Computed values

Compound  Symmetry  System  Method  Remark  Result
As3Ga2In4Sb3  P1  neutral antisite In on the As sublattice (site 3 of 3), 36-atom cell  SCAN+rVV10  -  calculated occupied-unoccupied gap 0.000 eV
MoNi2Si2(100) surface  P4/mbm  16.8 Å film  DFT (PBEsol)  -  near-Fermi-level density of states (DOS, window half-width ≈ 0.2 eV) 0.423 states/eV per atom
Pd3V  P63/mmc  -  PBEsol+DMFT  -  calculated bandgap 0.00 eV
Mo2S6Ta  -  neutral vacancy on the Mo sublattice (site 1 of 2) in a sheet, 27-atom cell  DFT-LDA  -  near-Fermi-level density of states (DOS, window half-width ≈ 0.4 eV) 0.499 states/eV per atom
CdPb2SnTe4(11-20) surface  R3m  11.2 Å film  HSE06 hybrid DFT  -  calculated bandgap 1.08 eV
CSi5  Cmc21  neutral F interstitial, 60-atom cell  HSE12s  -  near-Fermi-level density of states (DOS, window half-width ≈ 0.4 eV) 0.071 states/eV per atom
CuCoS2  R-3m  (11-20) surface, 14.9 Å film  HSE06 hybrid DFT  -  calculated bandgap 1.26 eV
IrRhGe4  I41/amd  (110) surface, 8.3 Å film  PET-OMAD-S (machine-learned potential)  -  γ_surf 1.08 J/m2
BiSb3Te6(010) surface  P21/m  6.4 Å film  r2SCAN meta-GGA  -  electron affinity (EA) 4.25 eV
ordered In0.5Ga0.5S0.5Se0.5  R3m  Co-for-In substitution (next to 1 Ga and 3 S), 12.5% Co  GW (G₀W₀@r²SCAN)  -  calculated largest E_g near the Fermi energy 0.929 eV; calculated occupied-unoccupied gap 0.380 eV
titanium monoselenide(110) surface  Pnma  7.5 Å film  DFT (PBEsol)  -  γ_surf 1.33 J/m2
BaCuO7P2  P-1  neutral vacancy on the O sublattice (site 6 of 7), 44-atom cell, from the pure elements  AM05  doubtful: it includes the strain energy of another functional's geometry  formation energy 3.68 eV
LaY3S6  P21/m  (010) surface, 7.9 Å film  SG4  -  electron affinity (EA) 3.48 eV
HgZnTe2  I-42d  (110) surface, 6.7 Å film  DFT (PBEsol)  -  γ_surf 0.27 J/m2
CoIr2Ru(100) surface  I4/mmm  5.6 Å film  N12  doubtful: the cells may be in different spin or electronic states, so their differences needn't come from the stated change  spin polarization P close to the Fermi level -1.54 %; largest local magnetic moment (spin contribution) 0.909 μ_B
SiTe3Y  -  neutral vacancy on the Y sublattice in a sheet, 40-atom cell  HSE06 hybrid DFT  -  calculated largest E_g near the Fermi energy 1.151 eV; total spin moment per cell 3 μ_B; largest local magnetic moment (spin contribution) 0.246 μ_B
Sr2Ir3AuGa4  C222  Al substituting for Ga (site 1 of 3), 1 in 12  PET-OMAD-S (machine-learned potential)  -  substitution energy -0.34 eV
Co2CuY5  Fmmm  neutral antisite Cu on the Co sublattice, 32-atom cell  r2SCAN meta-GGA  -  displacement d_max of the most displaced host atom 0.119 Å
Ca5MgS6  C2/m  (010) surface, 11.8 Å film  TASK  -  ionization energy 4.45 eV
perovskite O3TiY  -  Sc-for-Y substitution, 1 in 8  r2SCAN meta-GGA  -  total spin moment per cell 8 μ_B; largest local magnetic moment (spin contribution) 0.715 μ_B
Ag2CaMg5  Immm  -  PET-OMat-S (machine-learned potential)  -  compression modulus 37 GPa
AlMgPt  Pnma  neutral vacancy on the Mg sublattice, 24-atom cell, from the pure elements  r2SCAN meta-GGA  -  formation energy 2.24 eV
AgCa5Pd4(101) surface  P4/mmm  13.7 Å film  optB88-vdW  -  vacuum work function 3.40 eV
FrRb2Br3  P-3m1  neutral Fr vacancy, 24-atom cell  DD-RSH-CAM  doubtful: the run may have ended in a false, metastable or unconverged electronic or spin state  calculated largest E_g near the Fermi energy 6.346 eV; calculated occupied-unoccupied gap 0.000 eV